Computed values

1. trigonal Fe2Co3Si (#164): DFT (r2SCAN) mean imaginary relative permittivity ε″ due to interband transitions in the 800–2500 nm range 12.1, mean absorption cross section per unit volume of a small sphere in water at wavelengths from 700 to 1350 nm 6.4 μm² per μm³, mean absorption cross section per unit volume of a small sphere in water at wavelengths from 400 to 700 nm 12.8 μm² per μm³
2. In2SnSe (I-42d): r2SCAN+rVV10 E_f -0.28 eV atom⁻¹
3. hexagonal Ti5Sn3O(10-12) (#193): DFT (r2SCAN) surface energy per unit area 1.38 J m-2
4. rhombohedral BiScS3 (#161): r2SCAN+rVV10 max. principal κL (300 K, BTE, r2SCAN) 2.98 W/mK